Computed values

AgFeCl$_{6}$ (space group P2/m, no. 10), element: Fe / r²SCAN+rVV10, calibrated / ⁵⁷Fe isomer shift 0.50 mm/s
Fe2SiO6 (space group P312), element: Fe / r²SCAN, calibrated / ⁵⁷Fe isomer shift 0.13 mm/s
MgFeSiO4 (space group Imma), element: Fe / r²SCAN, calibrated / ⁵⁷Fe isomer shift 1.01 mm/s
Y2ZnFeO6 (space group P21/c), element: Fe / r²SCAN, calibrated / ⁵⁷Fe isomer shift 0.09 mm/s
Ca$_{2}$Fe$_{3}$O$_{8}$ (space group C2, no. 5), element: Fe / r²SCAN, calibrated / ⁵⁷Fe isomer shift 0.08 mm/s